When C14H15ClN4O (P-1) is calculated with r2SCAN+rVV10, the CBM effective mass is 12.00 m₀.
We ran r2SCAN+rVV10 on CsKSiSe2S (C2/m) and found that its CBM effective mass is 1.10 m₀.
When RbNaGeO3 (Pna21) is calculated with r2SCAN meta-GGA, the CBM effective mass is 0.43 m₀.
When Cu3V2O9(O2) (C2/m) is calculated with r2SCAN meta-GGA, the CBM effective mass is 2.30 m₀.
When Na2PbThSe4 (P2/m) is calculated with r2SCAN+rVV10, the CBM effective mass is 1.00 m₀.
When Sr2As2S5 (Pca21) is calculated with r2SCAN meta-GGA, the CBM effective mass is 0.40 m₀.
When NaCaPO4 (calcium sodium phosphate) (Cmcm) is calculated with r2SCAN meta-GGA, the CBM effective mass is 0.51 m₀.
When hilgardite-type Ca2B5O9Br is calculated with r2SCAN meta-GGA, the CBM effective mass is 0.65 m₀.
We ran r2SCAN+U on ZnMo2O4 (Fd-3m) and found that its CBM effective mass is 0.52 m₀.
When Sc2Si9B36C (Cm) is calculated with r2SCAN meta-GGA, the CBM effective mass is 0.88 m₀.
When Sc2O2(SeO3) (P21/c) is calculated with r2SCAN meta-GGA, the CBM effective mass is 2.20 m₀.
When C6H7BrO4 (P-1) is calculated with r2SCAN+rVV10, the CBM effective mass is 6.30 m₀.
We ran r2SCAN meta-GGA on CuCd2(AsO4)2 (P-1) and found that its CBM effective mass is 30.00 m₀.
We ran r2SCAN+U+rVV10 on KTlVCl4 (I4mm) and found that its CBM effective mass is 1.40 m₀.
We ran r2SCAN meta-GGA on BaZnIrO5 (C2/c) and found that its CBM effective mass is 1.70 m₀.
When MnGe2O6 (C2/c) is calculated with r2SCAN+U, the CBM effective mass is 5.00 m₀.
We ran r2SCAN+U on LiLa2FeO6 (R-3) and found that its CBM effective mass is 2.50 m₀.
When Gd3ReO8 (P21/c) is calculated with r2SCAN meta-GGA, the CBM effective mass is 2.90 m₀.
We ran r2SCAN meta-GGA on Cs2Zn3O4 (Ibam) and found that its CBM effective mass is 0.38 m₀.
When Cs3MnO4 (Imm2) is calculated with r2SCAN+U, the CBM effective mass is 9.20 m₀.
When CaAgVO4 (P21/m) is calculated with r2SCAN meta-GGA, the CBM effective mass is 5.70 m₀.
We ran r2SCAN+U on Ag2Co3F8 (C2/m) and found that its CBM effective mass is 0.56 m₀.
We ran r2SCAN+rVV10 on Rb4BeSb2 (R-3m) and found that its CBM effective mass is 0.29 m₀.
When PbSiSe3 (C2/m) is calculated with r2SCAN+rVV10, the CBM effective mass is 0.41 m₀.